Relaxed structures from a DFT study of Mn on Al's site in YAl3N4 (Cm)

They can include metastable forms and reference structures, such as a clean host or a free molecule. Learned potentials proposed many of the starting structures, and made any amorphous part.

A periodic cell (Al53MnN72Y18, charge +3, atomic moments summing to 1 μB), relaxed in r2SCAN:
144
Lattice="-6.4205 -3.2708 -10.0826 -5.9223 -11.4476 0.0128 -11.8446 6.5415 0.0256" pbc="T T T"
Y -12.363 -11.41 -10.05
Y -18.26 -9.818 -10.05
Y -18.249 -6.548 -10.052
Y -18.242 0.003 -10.055
Y -24.151 -8.154 -10.038
Y -12.407 -8.168 -10.014
Y -12.35 -4.93 -10.022
N -15.868 -9.66 -8.753
N -15.869 -6.71 -8.759
N -18.146 -4.883 -8.753
N -12.257 -0.035 -8.76
N -12.153 -13.043 -8.714
N -11.983 -9.791 -8.723
N -11.956 -6.558 -8.719
N -12.133 -3.285 -8.698
N -18.051 -1.648 -8.722
N -18.073 1.647 -8.724
N -21.363 -8.178 -8.596
N -18.179 -8.185 -8.622
N -9.362 -8.176 -8.611
N -21.298 -4.925 -8.591
N -9.418 -4.861 -8.598
N -15.409 -3.331 -8.582
N -9.489 -1.569 -8.575
N -15.439 -0.018 -8.609
Al -10.262 -9.805 -8.062
Mn -16.509 -8.182 -8.094
Al -10.235 -6.53 -8.057
Al -16.494 -4.849 -7.969
Al -10.429 -3.253 -7.961
Al -16.375 -1.654 -7.968
Al -10.595 -0.053 -7.982
Al -16.394 1.616 -7.97
Al -22.302 -6.529 -7.942
Al -19.713 -8.183 -7.55
Al -19.589 -4.912 -7.611
Al -7.677 -4.875 -7.617
Al -13.624 -3.287 -7.597
Al -19.491 -1.639 -7.584
Al -7.694 -1.607 -7.603
Al -13.719 -0.024 -7.629
Al -12.787 -9.829 -7.127
Al -12.78 -6.528 -7.134
N -19.465 -6.546 -6.628
N -7.612 -6.532 -6.646
N -13.41 -4.882 -6.563
N -19.461 -3.287 -6.609
N -7.571 -3.245 -6.64
N -13.545 -1.646 -6.628
N -13.581 1.624 -6.638
N -13.407 -11.471 -6.534
N -13.308 -8.175 -6.473
N -16.976 -8.181 -6.28
N -11.094 -9.85 -6.093
N -11.091 -6.499 -6.093
N -16.959 -4.911 -6.12
N -10.969 -3.202 -6.075
N -5.04 -1.68 -6.087
N -16.972 -1.649 -6.103
N -11.063 0.021 -6.139
N -16.965 1.616 -6.104
Al -17.871 -6.502 -5.612
Al -17.852 -3.269 -5.569
Al -5.971 -3.289 -5.604
Al -11.938 -1.615 -5.591
Al -17.845 -0.008 -5.582
Al -11.981 1.599 -5.624
Al -11.86 -4.753 -5.458
Al -11.858 -11.592 -5.423
Al -11.812 -8.178 -5.321
Y -15.03 -8.179 -5.139
Y -9.112 0.006 -5.07
Y -9.11 -9.839 -5.026
Y -9.103 -6.525 -5.038
Y -15.005 -4.909 -5.041
Y -9.033 -3.239 -5.003
Y -15.046 -1.637 -5.008
Y -15.061 1.63 -4.99
Y -14.971 4.888 -4.957
N -9.011 -8.18 -3.699
N -14.895 -6.586 -3.728
N -8.998 -4.904 -3.678
N -14.913 -3.287 -3.672
N -8.975 -1.588 -3.667
N -14.937 -0.003 -3.655
N -8.977 1.668 -3.75
N -8.984 -11.442 -3.649
N -18.159 -6.554 -3.601
N -6.332 -6.546 -3.574
N -18.172 -3.268 -3.553
N -6.325 -3.271 -3.565
N -12.261 -1.615 -3.585
N -12.232 1.647 -3.611
N -14.918 3.248 -3.622
N -12.209 -8.193 -3.455
N -12.255 -4.887 -3.543
N -6.289 -0.019 -3.499
Al -7.287 -8.174 -2.954
Al -7.265 -4.91 -2.961
Al -13.215 -6.55 -2.919
Al -19.11 -4.894 -2.903
Al -13.214 -3.251 -2.923
Al -7.277 -1.638 -2.912
Al -13.222 0.006 -2.948
Al -7.303 1.619 -2.93
Al -13.195 3.261 -2.926
Al -16.376 -6.56 -2.594
Al -10.516 -4.896 -2.616
Al -16.4 -3.281 -2.566
Al -10.506 -1.598 -2.619
Al -10.45 1.647 -2.606
Al -10.454 -8.197 -2.535
Al -4.558 -3.271 -2.544
Al -16.407 -0.005 -2.532
Al -4.52 -0.004 -2.526
N -10.414 -3.251 -1.658
N -10.404 -6.525 -1.63
N -16.264 -4.93 -1.602
N -16.294 -1.659 -1.557
N -10.362 0.011 -1.609
N -10.346 3.268 -1.61
N -10.329 -9.808 -1.543
N -4.479 -4.91 -1.545
N -4.428 -1.634 -1.546
N -7.88 -8.13 -1.073
N -13.763 -6.55 -1.067
N -7.878 -4.899 -1.105
N -13.754 -3.273 -1.062
N -13.798 0.004 -1.09
N -1.901 0.024 -1.075
N -7.88 1.604 -1.087
N -13.754 3.275 -1.062
N -7.869 -1.675 -1.044
Al -8.785 -6.502 -0.709
Al -8.794 -3.293 -0.726
Al -14.658 -4.913 -0.571
Al -2.813 -4.897 -0.595
Al -14.659 -1.643 -0.563
Al -2.783 -1.618 -0.565
Al -8.762 -0.026 -0.566
Al -8.743 3.255 -0.568
Al -8.725 -9.794 -0.535
Y -11.879 0.028 -0.016
Y -5.954 1.583 -0.004

A periodic cell (Al26MnN36Y9, charge +4), relaxed in HSE06 with forces of up to 0.21 eV/Å left:
72
Lattice="0 -9.8123 0 9.1326 0 5.0285 -8.6343 -4.9061 5.0669" pbc="T T T"
N 0.167 -8.23 1.24
N 0.167 -1.585 1.24
N 0.178 -4.907 1.307
N 2.826 -9.815 1.578
Al 1.817 -8.174 2.083
Al 1.852 -4.907 2.081
Al 1.816 -1.642 2.083
Al -1.303 -8.23 2.365
Al -1.326 -4.906 2.357
Al -1.302 -1.583 2.366
Al 4.456 -9.812 2.577
N -1.315 -6.564 3.323
N -1.315 -3.248 3.324
N -1.197 -9.813 3.391
N 4.67 -8.176 3.477
N 4.648 -4.907 3.492
N 4.67 -1.635 3.477
N 1.218 -4.907 3.932
N -4.68 -13.06 3.991
N -4.549 -9.815 3.984
N 1.225 -8.145 3.954
N -4.679 -6.569 3.992
N 1.223 -1.669 3.954
Al 0.317 -6.518 4.224
Al 0.315 -3.297 4.231
Al 0.373 -9.813 4.439
Al 6.251 -8.072 4.459
Al 6.283 -4.908 4.465
Al 6.252 -1.741 4.459
Al -5.455 -11.338 4.637
Al -5.453 -8.291 4.64
Al -5.431 -4.909 4.76
Y -2.704 -13.054 5.035
Y -2.642 -9.81 5.017
Y -2.702 -6.566 5.039
Y 3.144 -11.477 5.086
Y 3.145 -8.155 5.086
Y 3.123 -4.91 5.107
N -2.657 -11.432 6.386
N 3.373 -9.816 6.373
N -2.658 -8.189 6.388
N 6.098 -8.223 6.417
N 3.557 -6.537 6.381
N -0.439 -6.298 6.371
N -2.724 -4.902 6.436
N 6.122 -4.908 6.444
N -0.435 -3.511 6.362
N 3.556 -3.284 6.38
N 6.098 -1.593 6.418
N 0.06 -9.811 6.54
N -5.829 -11.441 6.573
N -5.829 -8.186 6.576
Al 5.279 -6.549 7.037
Mn -1.098 -4.903 7.02
Al 5.278 -3.268 7.037
Al 5.085 -9.814 7.098
Al -1.011 -11.36 7.18
Al -1.011 -8.265 7.181
Al -4.106 -11.429 7.543
Al 1.952 -9.814 7.543
Al -4.106 -8.196 7.545
Al 2.751 -6.555 7.975
Al 2.749 -3.264 7.974
N 2.122 -11.427 8.549
N 2.125 -8.204 8.552
N 2.21 -4.91 8.646
N -1.454 -4.907 8.702
N -1.439 -11.438 9.003
N -1.44 -8.188 9.003
Y 0.477 -4.907 9.93
Y 0.529 -11.447 10.054
Y 0.529 -8.181 10.053

A periodic cell (Al26MnN36Y9, charge +1, net moment 3 μB), relaxed in HSE06:
72
Lattice="0 -9.8123 0 9.1326 0 5.0285 -8.6343 -4.9061 5.0669" pbc="T T T"
Y -0.022 -9.813 0.017
N 0.153 -8.179 1.343
N 0.143 -4.908 1.336
N 0.151 -1.637 1.342
Al 1.862 -8.171 2.081
Al 1.857 -4.906 2.068
Al 1.861 -1.642 2.08
Al -1.342 -4.911 2.438
Al -1.333 -8.18 2.454
Al -1.333 -1.641 2.455
Al 4.56 -0.001 2.513
N -1.218 -9.817 3.435
N 4.693 -8.164 3.437
N -1.231 -6.545 3.448
N 4.72 -4.907 3.412
N -1.232 -3.279 3.449
N 4.691 -1.65 3.438
N 7.154 -9.809 3.944
N 1.29 -8.177 3.946
N 1.301 -4.906 3.934
N 1.287 -1.636 3.946
N -4.627 -9.812 3.963
N -4.612 -6.531 3.981
N -4.614 -3.281 3.98
Al 0.411 -6.537 4.422
Al 6.326 -4.905 4.448
Al 0.41 -3.279 4.421
Al -5.511 -11.448 4.479
Al 0.398 -9.813 4.452
Al -5.511 -8.176 4.479
Al 6.296 -8.145 4.472
Al -5.526 -4.907 4.487
Al 6.296 -1.664 4.471
Y -2.705 -9.812 5.043
Y 3.229 -4.909 5.029
Y -8.619 -11.453 5.063
Y -8.619 -8.175 5.062
Y 3.201 -8.169 5.055
Y -2.689 -6.512 5.073
Y -2.693 -3.295 5.074
Y 3.199 -1.649 5.055
N -2.564 -11.465 6.377
N 3.36 -9.816 6.376
N -2.565 -8.157 6.376
N 3.372 -6.53 6.389
N 3.373 -3.289 6.388
N -5.815 -11.446 6.513
N 0.103 -9.812 6.51
N -5.815 -8.178 6.513
N 6.031 -8.174 6.494
N 0.134 -6.53 6.47
N -5.784 -4.907 6.529
N -2.478 -4.905 6.543
N 6.036 -4.907 6.49
N 0.135 -3.282 6.473
N 6.032 -1.64 6.494
Al -0.868 -11.436 7.141
Al 5.066 -9.814 7.121
Al -0.868 -8.185 7.14
Al 5.078 -6.536 7.129
Al 5.078 -3.279 7.128
Mn -0.815 -4.905 7.178
Al -4.054 -11.445 7.496
Al 1.889 -9.816 7.497
Al -4.054 -8.183 7.495
Al 1.914 -6.541 7.509
Al 1.916 -3.279 7.511
N 2.005 -11.455 8.479
N 2.004 -8.177 8.477
N 1.971 -4.91 8.503
N -1.418 -11.449 9.002
N -1.418 -8.171 9.001

A periodic cell (Al26MnN36Y9, net moment 4 μB), relaxed in HSE06:
72
Lattice="0 -9.8123 0 9.1326 0 5.0285 -8.6343 -4.9061 5.0669" pbc="T T T"
Y -0.019 -9.814 0.015
N 0.149 -8.174 1.333
N 0.148 -4.908 1.336
N 0.148 -1.643 1.333
Al 1.861 -8.176 2.073
Al 1.855 -4.906 2.082
Al 1.861 -1.637 2.072
Al -1.329 -8.174 2.456
Al -1.326 -4.91 2.454
Al -1.328 -1.645 2.456
N -1.212 -9.816 3.433
N 4.687 -8.164 3.446
N -1.216 -6.546 3.45
N 4.713 -4.908 3.426
N 4.686 -1.652 3.447
N -1.217 -3.275 3.45
N 1.3 -8.187 3.922
N 1.301 -4.905 3.949
N 1.299 -1.623 3.921
N -4.622 -9.811 3.969
N 7.136 -9.812 4.015
N -4.618 -6.529 3.984
N -4.618 -3.282 3.984
Al 0.408 -9.812 4.446
Al 6.33 -4.906 4.446
Al -5.511 -11.449 4.482
Al -5.512 -8.175 4.483
Al 6.296 -8.152 4.479
Al 0.414 -6.558 4.459
Al -5.538 -4.907 4.468
Al 0.414 -3.255 4.459
Al 6.296 -1.66 4.478
Y -2.697 -9.813 5.047
Y 3.224 -4.909 5.043
Y 3.191 -11.457 5.054
Y 3.193 -8.171 5.054
Y -2.685 -6.522 5.079
Y -2.686 -3.289 5.079
N 0.167 -12.971 6.436
N -2.566 -11.453 6.387
N 3.363 -9.815 6.38
N -2.567 -8.172 6.386
N 0.167 -6.653 6.436
N 3.376 -6.536 6.392
N 3.376 -3.282 6.391
N -5.813 -11.446 6.518
N 0.11 -9.812 6.503
N -5.813 -8.179 6.518
N 6.028 -8.168 6.513
N -5.803 -4.906 6.511
N -2.533 -4.906 6.492
N 6.04 -4.907 6.499
N 6.03 -1.645 6.513
Al -0.841 -11.437 7.115
Al 5.067 -9.813 7.127
Al -0.842 -8.187 7.115
Al 5.075 -6.536 7.137
Al 5.075 -3.278 7.137
Mn -0.822 -4.907 7.216
Al -4.048 -11.446 7.505
Al 1.884 -9.815 7.495
Al -4.048 -8.183 7.505
Al 1.874 -6.565 7.472
Al 1.873 -3.253 7.471
Al -4.064 -4.908 7.56
N 2.011 -11.448 8.486
N 2.01 -8.182 8.486
N 1.941 -4.909 8.463
N -1.418 -11.45 9
N -1.418 -8.173 9
Y 0.51 -11.446 10.085
Y 0.509 -8.182 10.085

A periodic cell (Al26MnN36Y9, charge -1, net moment 5 μB), relaxed in HSE06:
72
Lattice="0 -9.8123 0 9.1326 0 5.0285 -8.6343 -4.9061 5.0669" pbc="T T T"
N 0.136 -8.183 1.318
N 0.159 -4.907 1.331
N 0.136 -1.632 1.318
Al 1.843 -8.188 2.066
Al 1.861 -4.906 2.084
Al 1.843 -1.623 2.065
Al -1.331 -8.179 2.449
Al -1.331 -1.64 2.448
Al -1.312 -4.91 2.455
N -1.216 -9.815 3.442
N -1.192 -6.543 3.433
N 4.709 -4.909 3.432
N -1.192 -3.275 3.433
N 4.682 -8.171 3.456
N 4.681 -1.648 3.457
N 1.296 -8.194 3.912
N 1.308 -4.904 3.95
N 1.296 -1.615 3.911
N -4.621 -9.811 3.983
N -4.624 -6.545 3.978
N -4.622 -3.266 3.979
N 7.125 -9.811 4.113
Al 0.404 -9.811 4.447
Al -5.51 -11.448 4.489
Al -5.511 -8.176 4.489
Al 6.298 -8.178 4.495
Al 0.42 -6.563 4.465
Al -5.509 -4.906 4.488
Al 6.328 -4.906 4.45
Al 0.419 -3.247 4.464
Al 6.298 -1.632 4.495
Y 3.227 -4.908 5.048
Y 3.184 -11.452 5.053
Y -2.696 -9.815 5.067
Y 3.186 -8.176 5.052
Y -2.688 -6.543 5.053
Y -2.686 -3.274 5.055
N 0.216 -12.924 6.428
N -2.561 -11.45 6.407
N 3.362 -9.814 6.389
N -2.561 -8.179 6.407
N 0.217 -6.7 6.428
N 3.385 -6.541 6.384
N -2.705 -4.909 6.353
N 3.386 -3.275 6.384
N -5.814 -11.45 6.523
N 0.113 -9.812 6.509
N -5.814 -8.174 6.523
N 6.018 -8.164 6.543
N -5.85 -4.905 6.519
N 6.044 -4.907 6.507
N 6.019 -1.649 6.542
Al -0.832 -11.441 7.12
Al 5.066 -9.813 7.138
Al -0.832 -8.183 7.119
Al 5.074 -6.541 7.141
Al 5.075 -3.273 7.142
Mn -0.822 -4.906 7.154
Al -4.041 -11.458 7.518
Al 1.882 -9.816 7.502
Al -4.041 -8.173 7.518
Al 1.886 -6.562 7.474
Al -4.088 -4.91 7.52
Al 1.886 -3.257 7.473
N 2.015 -11.447 8.495
N 2.015 -8.186 8.495
N 2.011 -4.91 8.461
N -1.422 -11.452 9.011
N -1.423 -8.17 9.011
Y 0.506 -11.448 10.084
Y 0.506 -8.178 10.084
Y 0.485 -4.908 10.059

A periodic cell (Al26MnN36Y9, charge -2, net moment 4 μB), relaxed in HSE06:
72
Lattice="0 -9.8123 0 9.1326 0 5.0285 -8.6343 -4.9061 5.0669" pbc="T T T"
N 0.13 -8.209 1.28
N 0.179 -4.907 1.322
N 0.128 -1.606 1.28
Al 1.818 -8.195 2.064
Al 1.88 -4.905 2.076
Al 1.817 -1.616 2.063
Al -1.337 -8.195 2.42
Al -1.31 -4.91 2.439
Al -1.337 -1.624 2.42
Al 4.479 -9.816 2.517
N -1.228 -9.815 3.436
N -1.195 -6.569 3.356
N 4.719 -4.909 3.413
N -1.198 -3.251 3.358
N 4.634 -8.146 3.501
N 4.632 -1.672 3.502
N 1.259 -8.181 3.903
N 1.348 -4.903 3.932
N 1.258 -1.627 3.902
N -4.61 -9.812 3.989
N -4.582 -6.54 3.998
N -4.583 -3.272 3.997
N 7.077 -9.811 4.105
Al 0.39 -9.811 4.434
Al 6.331 -4.906 4.445
Al -5.481 -11.459 4.505
Al -5.482 -8.165 4.505
Al 6.274 -8.188 4.494
Al 0.376 -6.506 4.466
Al -5.475 -4.906 4.523
Al 0.375 -3.304 4.468
Al 6.273 -1.622 4.494
Y 3.124 -11.465 5.076
Y -2.689 -9.815 5.074
Y 3.126 -8.163 5.076
Y -2.614 -6.482 5.074
Y 3.258 -4.909 5.051
Y -2.614 -3.333 5.074
N -2.552 -11.468 6.406
N 3.356 -9.815 6.392
N -2.553 -8.161 6.405
N 3.403 -6.533 6.401
N -2.815 -4.909 6.436
N 3.405 -3.284 6.401
N 0.262 -12.892 6.455
N -5.811 -11.457 6.519
N 0.115 -9.813 6.526
N -5.811 -8.166 6.519
N 6.008 -8.171 6.542
N 0.26 -6.733 6.453
N -5.875 -4.905 6.548
N 6.045 -4.907 6.489
N 6.011 -1.642 6.541
Mn -0.798 -4.905 6.922
Al -0.826 -11.446 7.13
Al 5.065 -9.813 7.134
Al -0.826 -8.18 7.13
Al 5.095 -6.544 7.156
Al 5.096 -3.27 7.155
Al -4.041 -11.471 7.515
Al 1.894 -9.816 7.524
Al -4.041 -8.16 7.515
Al 1.911 -6.559 7.496
Al 1.913 -3.261 7.497
N 2.043 -11.446 8.514
N 2.042 -8.185 8.513
N 2.055 -4.91 8.477
N -1.425 -11.455 9.015
N -1.426 -8.167 9.015
Y 0.445 -4.906 9.984
Y 0.511 -11.452 10.084
Y 0.51 -8.174 10.083

A periodic cell (Al26MnN36Y9, charge +4), relaxed in DD-RSH-CAM with forces of up to 0.17 eV/Å left:
72
Lattice="0 -9.8123 0 9.1326 0 5.0285 -8.6343 -4.9061 5.0669" pbc="T T T"
N 0.169 -8.231 1.237
N 0.169 -1.585 1.236
N 0.181 -4.907 1.306
N 2.83 -9.814 1.585
Al 1.82 -8.179 2.076
Al 1.858 -4.906 2.073
Al 1.819 -1.635 2.077
Al -1.327 -4.908 2.349
Al -1.303 -8.236 2.357
Al -1.302 -1.584 2.358
Al 4.463 -9.814 2.58
N -1.314 -6.567 3.312
N -1.315 -3.252 3.313
N -1.197 -9.816 3.384
N 4.667 -8.175 3.485
N 4.647 -4.908 3.499
N 4.667 -1.639 3.486
N 1.223 -8.145 3.945
N 1.221 -4.906 3.921
N 1.22 -1.667 3.947
N -4.674 -13.056 3.994
N -4.547 -9.814 3.985
N -4.673 -6.57 3.994
Al 0.322 -6.517 4.175
Al 0.319 -3.296 4.185
Al 0.366 -9.812 4.428
Al 6.247 -8.068 4.459
Al 6.28 -4.906 4.47
Al 6.247 -1.744 4.459
Al -5.447 -11.336 4.645
Al -5.445 -8.29 4.646
Al -5.415 -4.908 4.772
Y -2.699 -13.054 5.032
Y -2.642 -9.811 5.017
Y -2.697 -6.568 5.034
Y 3.141 -11.48 5.09
Y 3.143 -8.151 5.09
Y 3.128 -4.909 5.111
N -2.667 -11.434 6.386
N 3.373 -9.816 6.375
N -2.666 -8.189 6.386
N 6.098 -8.221 6.417
N 3.562 -6.536 6.389
N -0.479 -6.265 6.395
N -2.75 -4.903 6.421
N 6.125 -4.908 6.445
N -0.475 -3.543 6.384
N 3.562 -3.283 6.388
N 6.1 -1.593 6.418
N -5.827 -11.44 6.578
N 0.046 -9.811 6.553
N -5.826 -8.185 6.58
Al 5.284 -6.55 7.031
Mn -1.13 -4.903 7.023
Al 5.284 -3.266 7.031
Al 5.085 -9.814 7.095
Al -1.033 -11.346 7.188
Al -1.033 -8.278 7.19
Al -4.107 -11.431 7.549
Al -4.106 -8.196 7.55
Al 1.975 -9.816 7.564
Al 2.77 -6.555 7.986
Al 2.77 -3.264 7.985
N 2.138 -11.43 8.56
N 2.14 -8.203 8.562
N -1.468 -4.905 8.688
N 2.236 -4.91 8.655
N -1.444 -11.433 9.006
N -1.444 -8.19 9.007
Y 0.49 -4.907 9.924
Y 0.533 -11.447 10.051
Y 0.533 -8.18 10.05

A periodic cell (Al26MnN36Y9, charge +4), relaxed in DD-RSH-CAM with forces of up to 0.13 eV/Å left:
72
Lattice="0 -9.8123 0 9.1326 0 5.0285 -8.6343 -4.9061 5.0669" pbc="T T T"
N 0.167 -8.209 1.276
N 0.172 -4.907 1.31
N 0.166 -1.609 1.274
Al 1.831 -8.17 2.086
Al 1.849 -4.907 2.078
Al 1.831 -1.644 2.085
Al -1.322 -8.226 2.373
Al -1.335 -4.909 2.355
Al -1.32 -1.595 2.375
Al 4.504 -9.813 2.564
N -1.328 -6.56 3.324
N -1.33 -3.261 3.327
N -1.211 -9.816 3.398
N 4.657 -8.166 3.473
N 4.669 -4.906 3.464
N 4.654 -1.646 3.474
N 1.232 -8.152 3.946
N 1.205 -4.906 3.935
N 1.229 -1.66 3.944
N -4.724 -13.065 3.975
N -4.537 -9.815 4.008
N -4.721 -6.565 3.976
Al 0.307 -6.537 4.211
Al 0.308 -3.277 4.212
Al 0.375 -9.812 4.424
Al 6.252 -8.107 4.456
Al 6.296 -4.906 4.452
Al 6.251 -1.706 4.455
Al -5.472 -11.33 4.638
Al -5.469 -8.298 4.64
Al -5.462 -4.909 4.74
Y -2.757 -13.047 4.986
Y -2.625 -9.807 5.046
Y -2.753 -6.562 4.987
Y 3.144 -11.465 5.085
Y 3.148 -8.168 5.083
Y 3.139 -4.913 5.068
N -0.348 -13.047 6.31
N -0.356 -6.569 6.312
N -2.622 -11.465 6.386
N 3.373 -9.817 6.391
N 6.081 -8.216 6.437
N -2.622 -8.148 6.386
N 3.536 -6.534 6.367
N -2.688 -4.899 6.404
N 6.112 -4.908 6.439
N 3.534 -3.29 6.365
N 6.083 -1.601 6.439
N -5.818 -11.436 6.572
N 0.07 -9.809 6.552
N -5.818 -8.191 6.574
N -5.801 -4.908 6.623
Al 5.258 -6.547 7.003
Al 5.257 -3.272 7.003
Al 5.081 -9.815 7.113
Mn -1.016 -4.904 7.082
Al -0.972 -11.338 7.194
Al -0.972 -8.28 7.194
Al -4.09 -11.444 7.548
Al -4.091 -8.181 7.549
Al 1.95 -9.815 7.551
Al 2.738 -6.566 7.962
Al 2.737 -3.255 7.961
N 2.116 -11.424 8.558
N 2.118 -8.209 8.56
N 2.17 -4.911 8.606
N -1.505 -4.907 8.907
N -1.448 -11.439 9.008
N -1.448 -8.184 9.007
Y 0.502 -4.908 10.003
Y 0.518 -11.45 10.062
Y 0.518 -8.179 10.06

A periodic cell (Al26MnN36Y9, charge +1, net moment 3 μB), relaxed in DD-RSH-CAM with forces of up to 0.15 eV/Å left:
72
Lattice="0 -9.8123 0 9.1326 0 5.0285 -8.6343 -4.9061 5.0669" pbc="T T T"
Y -0.011 -9.815 0.034
N 0.147 -8.174 1.338
N 0.141 -4.906 1.333
N 0.15 -1.647 1.344
Al 1.857 -8.174 2.078
Al 1.851 -4.91 2.068
Al 1.864 -1.648 2.07
Al -1.336 -4.919 2.442
Al -1.332 -8.178 2.454
Al -1.334 -1.644 2.451
N -1.216 -9.821 3.43
N -1.223 -6.551 3.446
N 4.716 -4.897 3.422
N -1.238 -3.283 3.447
N 4.691 -1.641 3.439
N 4.687 -8.155 3.45
N 1.295 -8.201 3.925
N 1.295 -4.915 3.934
N 1.289 -1.642 3.936
N -4.623 -9.813 3.966
N 7.14 -9.783 4.006
N -4.619 -6.53 3.984
N -4.641 -3.285 3.974
Al 0.397 -9.821 4.433
Al 0.412 -6.568 4.429
Al 0.409 -3.28 4.369
Al -5.509 -11.441 4.494
Al -5.511 -8.178 4.481
Al 6.283 -8.129 4.491
Al -5.533 -4.92 4.484
Al 6.319 -4.89 4.453
Al 6.285 -1.658 4.477
Y -2.702 -9.806 5.039
Y 3.22 -4.909 5.03
Y 3.197 -1.647 5.049
Y -8.626 -11.45 5.062
Y 3.191 -8.174 5.056
Y -2.69 -6.519 5.069
Y -2.716 -3.279 5.065
N -2.577 -11.454 6.381
N 3.361 -9.82 6.377
N -2.562 -8.162 6.379
N 0.187 -6.64 6.422
N 3.38 -6.531 6.385
N 3.383 -3.284 6.381
N 0.193 -12.962 6.458
N -5.816 -11.447 6.521
N 0.106 -9.828 6.514
N -5.814 -8.182 6.516
N 6.027 -8.166 6.508
N -5.802 -4.907 6.522
N -2.52 -4.894 6.495
N 6.037 -4.905 6.497
N 6.03 -1.64 6.503
Al 5.061 -9.809 7.124
Al -0.855 -8.195 7.123
Al 5.073 -6.535 7.132
Al 5.079 -3.28 7.127
Al -0.902 -11.39 7.158
Mn -0.781 -4.965 7.217
Al -4.054 -11.438 7.509
Al 1.9 -9.822 7.504
Al -4.045 -8.176 7.5
Al 1.909 -6.57 7.485
Al 1.977 -3.265 7.546
Al -4.06 -14.707 7.571
N 2.017 -11.449 8.499
N 2.013 -8.187 8.484
N 1.946 -4.921 8.478
N -1.429 -11.433 9.011
N -1.418 -8.158 8.997
Y 0.512 -8.178 10.086

A periodic cell (Al26MnN36Y9, net moment 4 μB), relaxed in DD-RSH-CAM:
72
Lattice="0 -9.8123 0 9.1326 0 5.0285 -8.6343 -4.9061 5.0669" pbc="T T T"
Y -0.013 -9.814 0.016
N 0.147 -8.173 1.331
N 0.147 -4.908 1.334
N 0.146 -1.644 1.331
Al 1.856 -8.175 2.072
Al 1.851 -4.906 2.082
Al 1.855 -1.638 2.072
Al -1.324 -8.175 2.457
Al -1.32 -4.91 2.457
Al -1.324 -1.645 2.457
N -1.21 -9.816 3.435
N 4.715 -4.909 3.428
N 4.687 -8.165 3.451
N -1.211 -6.547 3.451
N -1.212 -3.274 3.451
N 4.687 -1.652 3.451
N 1.301 -8.188 3.918
N 1.3 -4.905 3.949
N 1.3 -1.621 3.918
N -4.62 -9.811 3.972
N 7.128 -9.811 4.033
N -4.622 -6.531 3.981
N -4.622 -3.28 3.981
Al 0.409 -9.812 4.442
Al 6.329 -4.906 4.442
Al -5.513 -11.446 4.482
Al -5.514 -8.177 4.482
Al 6.292 -8.149 4.483
Al 0.416 -6.562 4.458
Al -5.538 -4.907 4.465
Al 0.416 -3.249 4.458
Al 6.292 -1.661 4.482
Y -2.696 -9.813 5.05
Y 3.223 -4.909 5.043
Y 3.187 -11.456 5.054
Y 3.189 -8.172 5.055
Y -2.691 -6.527 5.07
Y -2.692 -3.285 5.07
N 0.181 -12.952 6.433
N -2.565 -11.454 6.387
N 3.362 -9.815 6.38
N -2.566 -8.171 6.386
N 0.181 -6.673 6.434
N 3.377 -6.536 6.388
N 3.377 -3.281 6.387
N -5.813 -11.446 6.523
N 0.109 -9.812 6.506
N -5.813 -8.178 6.523
N 6.026 -8.168 6.52
N -5.812 -4.906 6.513
N -2.566 -4.906 6.474
N 6.041 -4.906 6.504
N 6.028 -1.645 6.52
Al -0.84 -11.433 7.11
Al 5.062 -9.813 7.129
Al -0.84 -8.191 7.11
Al 5.072 -6.535 7.135
Al 5.071 -3.278 7.135
Mn -0.817 -4.907 7.208
Al -4.042 -11.447 7.508
Al 1.888 -9.816 7.497
Al -4.042 -8.183 7.508
Al 1.882 -6.57 7.472
Al 1.882 -3.249 7.471
Al -4.07 -4.909 7.562
N 2.015 -11.446 8.489
N 2.014 -8.185 8.489
N 1.945 -4.909 8.462
N -1.417 -11.45 8.998
N -1.418 -8.172 8.998
Y 0.509 -11.446 10.084
Y 0.509 -8.182 10.084

A periodic cell (Al26MnN36Y9, charge -1, net moment 5 μB), relaxed in DD-RSH-CAM with forces of up to 0.25 eV/Å left:
72
Lattice="0 -9.8123 0 9.1326 0 5.0285 -8.6343 -4.9061 5.0669" pbc="T T T"
N 0.134 -8.177 1.321
N 0.158 -4.907 1.329
N 0.134 -1.639 1.321
Al 1.839 -8.186 2.068
Al 1.857 -4.906 2.084
Al 1.839 -1.625 2.066
Al -1.328 -8.176 2.453
Al -1.306 -4.91 2.46
Al -1.328 -1.642 2.453
N -1.212 -9.815 3.444
N -1.189 -6.542 3.439
N 4.713 -4.909 3.434
N -1.19 -3.276 3.438
N 4.688 -8.173 3.456
N 4.687 -1.646 3.457
N 1.3 -8.195 3.911
N 1.3 -1.614 3.91
N -4.617 -9.811 3.987
N -4.636 -6.546 3.971
N 1.308 -4.904 3.95
N -4.635 -3.265 3.972
N 7.127 -9.811 4.144
Al 0.407 -9.811 4.442
Al 6.329 -4.906 4.448
Al -5.513 -11.445 4.488
Al -5.515 -8.178 4.488
Al 6.298 -8.18 4.501
Al 0.422 -6.569 4.464
Al -5.515 -4.906 4.479
Al 0.421 -3.241 4.463
Al 6.297 -1.63 4.501
Y 3.188 -8.177 5.05
Y -2.702 -6.542 5.043
Y 3.226 -4.909 5.047
Y -2.7 -3.275 5.044
Y 3.186 -11.451 5.051
Y -2.694 -9.816 5.071
N -2.733 -4.909 6.327
N 0.232 -12.905 6.424
N -2.557 -11.453 6.404
N 3.36 -9.814 6.387
N -2.557 -8.176 6.404
N 0.232 -6.719 6.424
N 3.384 -6.543 6.377
N 3.384 -3.274 6.378
N -5.813 -11.45 6.529
N 0.112 -9.812 6.511
N -5.812 -8.174 6.529
N -5.864 -4.905 6.517
N 6.044 -4.906 6.514
N 6.015 -8.162 6.554
N 6.016 -1.651 6.553
Al -0.828 -11.437 7.116
Al 5.06 -9.813 7.141
Al -0.829 -8.186 7.116
Al 5.067 -6.541 7.138
Al 5.067 -3.272 7.138
Mn -0.809 -4.906 7.152
Al -4.031 -11.458 7.518
Al 1.885 -9.816 7.502
Al -4.03 -8.173 7.519
Al 1.894 -6.571 7.473
Al -4.091 -4.91 7.511
Al 1.894 -3.248 7.473
N 2.018 -11.442 8.499
N 2.017 -8.19 8.498
N 2 -4.909 8.457
N -1.421 -11.452 9.01
N -1.423 -8.169 9.011
Y 0.505 -11.448 10.083
Y 0.505 -8.179 10.082
Y 0.49 -4.909 10.074
